DFT results

crystal & symmetry & system & functional & remark & result & lab value \\
\hline
Si3C & #156 & under 15 GPa pressure & r²SCAN & - & DOS near EF (about ±0.2 eV) 0.259 states/eV per atom; average electron speed at the Fermi level 6.847 10⁵ m/s & - \\
CuAgPb2N2O2 & #6 & - & PBEsol+D3 & - & DOS near EF (about ±0.2 eV) 0.205 states/eV per atom & - \\
Sc3O & #167 & - & r²SCAN & - & DOS near EF (about ±0.2 eV) 1.049 states/eV per atom & - \\
AgTi4 & #139 & at the lattice parameters of AgAl4 & HSE06 & - & DOS near EF (about ±0.2 eV) 0.875 states/eV per atom & - \\
Mo2Rh3Ag3 & #38 & - & r2SCAN+SOC & - & DOS near EF (about ±0.2 eV) 0.878 states/eV per atom & - \\
RuPd2NiGe2 & P-4m2 & +1.5% uniaxial strain along [001], other dimensions held & HISS & - & DOS near EF (about ±0.2 eV) 0.437 states/eV per atom & - \\
Ti5Si & #155 & - & HSE12s & - & DOS near EF (about ±0.2 eV) 0.507 states/eV per atom & - \\
NaCl-type indium(II) telluride & - & - & HSE06 & doubtful: the k-mesh, or the interpolation on it, may be too coarse & DOS near EF (about ±0.2 eV) 0.459 states/eV per atom; average electron speed at the Fermi level 9.845 10⁵ m/s & - \\
AlPbTe3 & #162 & - & LDA & - & DOS near EF (about ±0.2 eV) 0.619 states/eV per atom & - \\
TaMo2 & #129 & - & HISS & - & DOS near EF (about ±0.2 eV) 0.333 states/eV per atom & - \\
B2 CoFe & Pm-3m & -2% biaxial strain in the (111) plane & r²SCAN & - & DOS near EF (about ±0.2 eV) 0.371 states/eV per atom; average electron speed at the Fermi level 6.214 10⁵ m/s; spin polarisation in the vicinity of the Fermi level -31.01 %; maximum local spin moment 3.065 μ_B; E_strain 13.56 meV/atom; direction-averaged in-plane stress σip (positive for tension) -9.826 GPa & unstrained CoFe (Pm-3m): ordered moment = 2.8 μB (for Fe, ordered alloy, approximate, neutron diffraction and magnetization) \\
Ca2InGaN2 & #99 & under 6 GPa pressure & PBEsol & - & DOS near EF (about ±0.2 eV) 0.136 states/eV per atom & - \\